First-principles data

[PET-OMat-S+D3(BJ) (machine-learned potential)] Na2PtI6 (space group R-3, No. 148): bulk modulus = 18 GPa
[DFT-PBEsol] ordered Ta0.5Nb0.5Co2Ga (space group P4/mmm, No. 123): volume = 13 Å³/atom
[hybrid DFT (HSE06)] La2ZnO2 (space group I4/mmm): density of states within about 0.4 eV of the Fermi level = 0.373 states/eV per atom
[DFT (r2SCAN)] SrPd3P (space group C2/m): lattice constant a = 8.371 Å, lattice constant b = 8.371 Å, lattice constant c = 5.299 Å
[DFT (LDA)] Rh2ZnIn2 (space group P4/mbm, No. 127), neutral V_In defect, 30-atom cell, μi = μi(pure element) (remark: doubtful: it includes the strain energy of another functional's geometry): formation energy = 2.5 eV
[MACE-MPA-0 (machine-learned potential)] Fe2Rh5AuAl4 (space group I4/mmm, No. 139) (remark: doubtful: it relaxed to a cell whose proportions differ from the given one's by over 8%): shear modulus (Hill average) = 64.61 GPa, Young's modulus (Hill average) = 174.2 GPa, highest zone-centre vibration of the computed cell = 318.7 cm⁻¹, Poisson's ratio (Hill average) = 0.348, longitudinal speed of sound in a polycrystal = 5.489 km/s, transverse speed of sound in a polycrystal = 2.649 km/s
[PBEsol+D3(BJ)] ordered Cs0.4Li0.6Br(010) surface (space group C2/m, No. 12), 6.5 Å thick layer: ionization potential = 5.6 eV
[rVV10] W2TiMoTe8 (space group P3m1), Bi substituting for Te (site 8 of 8), 1 in 24: density of states within about 0.4 eV of the Fermi level = 0.430 states/eV per atom